Calculated properties

r2SCAN+rVV10 gives C18H15IO2S (P2_1, #4) a mean Bader basin volume (C) of 10.0 Å³, a mean Bader basin volume (H) of 6.6 Å³, a mean Bader basin volume (O) of 15.5 Å³, a mean Bader basin volume (S) of 26.3 Å³ and a mean Bader basin volume (I) of 45.6 Å³.
r²SCAN gives AgIn3Ti4 (I4/mmm, #139) a mean Bader basin volume (Ti) of 13.6 Å³, a mean Bader basin volume (Ag) of 23.1 Å³ and a mean Bader basin volume (In) of 24.2 Å³.
r²SCAN gives Ac2N5PaSn (Cmc2_1, #36) a mean Bader basin volume (Ac) of 21.6 Å³, a mean Bader basin volume (Pa) of 16.6 Å³, a mean Bader basin volume (Sn) of 14.0 Å³ and a mean Bader basin volume (N) of 15.2 Å³.
r²SCAN predicts that RhRuTiZn (F-43m, #216) has a mean Bader basin volume (Ti) of 9.0 Å³, a mean Bader basin volume (Ru) of 17.7 Å³, a mean Bader basin volume (Rh) of 17.6 Å³ and a mean Bader basin volume (Zn) of 11.1 Å³.
r2SCAN+U gives O4PuTh (R-3m, #166) a mean Bader basin volume (Th) of 16.9 Å³, a mean Bader basin volume (Pu) of 15.5 Å³ and a mean Bader basin volume (O) of 12.8 Å³.
r²SCAN predicts that BaPdSi4 (C2/m, #12) has a mean Bader basin volume (Ba) of 24.1 Å³, a mean Bader basin volume (Pd) of 22.6 Å³ and a mean Bader basin volume (Si) of 19.0 Å³.
r2SCAN+rVV10 predicts that Bi2La4O (I4/mmm, #139) has a mean Bader basin volume (La) of 26.0 Å³, a mean Bader basin volume (Bi) of 45.1 Å³ and a mean Bader basin volume (O) of 13.5 Å³.
r2SCAN+rVV10 predicts that C12H24N2O6S2V (P1, #1) has a mean Bader basin volume (N) of 10.2 Å³, a mean Bader basin volume (H) of 5.6 Å³, a mean Bader basin volume (V) of 7.7 Å³, a mean Bader basin volume (C) of 7.8 Å³, a mean Bader basin volume (O) of 16.8 Å³ and a mean Bader basin volume (S) of 25.9 Å³.
r²SCAN gives Ag2MgO4 (I41/a) a mean Bader basin volume (Ag) of 12.9 Å³, a mean Bader basin volume (Mg) of 5.2 Å³ and a mean Bader basin volume (O) of 12.2 Å³.
r²SCAN predicts that GaMn5Rh6 (Immm, #71) has a mean Bader basin volume (Mn) of 10.4 Å³, a mean Bader basin volume (Rh) of 17.3 Å³ and a mean Bader basin volume (Ga) of 11.3 Å³.
r²SCAN predicts that EuPtIn4 (Cmcm) has a mean Bader basin volume (Eu) of 21.3 Å³, a mean Bader basin volume (Pt) of 25.6 Å³ and a mean Bader basin volume (In) of 24.2 Å³.
r²SCAN predicts that Ca2Co7 (R-3m, #166) has a mean Bader basin volume (Ca) of 12.5 Å³ and a mean Bader basin volume (Co) of 15.2 Å³.